Computed values

## α-cristobalite SiO<sub>2</sub>(101) slab with single (Q3) silanols at a coverage of 4.9 nm⁻², surface O atom (bonded to H and Si, and to Al of the adsorbate; donating an H bond to O; 0.1 Å below the adsorbate-free surface's top heavy atom) beside intact adsorbed AlEt2Cl, adsorbed at an areal density of 0.61/nm²
r2SCAN+rVV10 results
bond length O-H: 0.99 Å
bond length O-Si: 1.68 Å
bond length O-Al (to the adsorbate): 1.94 Å
hydrogen-bond length from H to its acceptor (donated to O): 1.96 Å